{"compound": "K2SiTe5", "space_group": "I4/mcm", "system": "neutral Te vacancy, Te-rich", "method": "r²SCAN", "formation energy [eV]": 0.52}
{"compound": "Cu2MgGeSe4", "space_group": "I-42m", "system": "neutral Cu vacancy, μ_Cu at the Cu-rich limit", "method": "r²SCAN", "formation energy [eV]": 0.32}
{"compound": "ordered ZnSe0.2S0.8", "space_group": "I-4m2", "system": "neutral Zn vacancy, μ_Zn at the Zn-rich limit", "method": "r2SCAN+rVV10", "formation energy [eV]": 4.02}
{"compound": "LaAuO3", "space_group": "Pbcm", "system": "neutral O vacancy, O-rich", "method": "PBEsol", "formation energy [eV]": 2.18}
{"compound": "Ti6CN2", "space_group": "P42/mnm", "system": "neutral N vacancy, μ_N at the N-rich limit", "method": "r²SCAN", "formation energy [eV]": 4.89}
{"compound": "GdAuGa2", "space_group": "Cmcm", "system": "neutral Au vacancy, μ_Au at the Au-rich limit", "method": "r²SCAN", "formation energy [eV]": 1.85}
{"compound": "alpha-Mn2GeO4", "system": "neutral O vacancy, μ_O at the O-rich limit", "method": "r²SCAN", "formation energy [eV]": 3.60}
{"compound": "CaPd6As4", "space_group": "P-6m2", "system": "neutral Ca vacancy, μ_Ca at the Ca-rich limit", "method": "r²SCAN", "formation energy [eV]": 3.12}